DFT results

r2SCAN+rVV10 predicts that F3K3O3W [I4mm] has a D_calc of 3.85 g/cm^3, an energy above the convex hull of competing phases of 67 meV atom⁻¹ and a cohesive energy per atom of 4.96 eV atom⁻¹.
r2SCAN+rVV10 predicts that HfSiTe4 [Cmc2_1] has a calculated Eg (direct) of 0.58 eV.
PBEsol+DMFT on the frontier bands at 600 K, paramagnetic predicts that KCrF3 [Pm-3m] (kelvin: 600) has a band gap in the paramagnetic state (frontier-band DMFT) of 4.0 eV, a long-lived local moment along one axis from paramagnetic DMFT on the frontier bands of 4 μ_B and a single-axis instantaneous local moment (frontier-band DMFT) of 3.99 μ_B.
r²SCAN gives the potassium osmium arsenide K2OsAs2 [Ibam] a mean atomic volume of 29.2 Å³/atom.
HSE predicts that double perovskite GeLa2MgO6 has a calculated band gap of 6.00 eV.
r2SCAN+D3 gives lanthanum oxyiodide (LaOI) [P4/nmm] a net magnetic moment μ of 0.00 μB per atom.
r²SCAN gives RbTbZnTe3 [Cmcm] (remark: 4f moments left out) a net magnetic moment μ of 0.00 μB per atom.
r2SCAN+rVV10 gives rock-salt cadmium selenide a D_calc of 7.03 g/cm^3, an energy above the convex hull of competing phases of 59 meV atom⁻¹, a cohesive energy per atom of 2.68 eV atom⁻¹ and a Fermi-level density of states of 0.04 per eV per atom. In experiments on CdSe (P63mc), the cohesive energy is 2.46 eV per atom (Born-Haber cycle). In experiments on CdSe (hexagonal 6mm, P63mc), the density is 5684 kg/m³.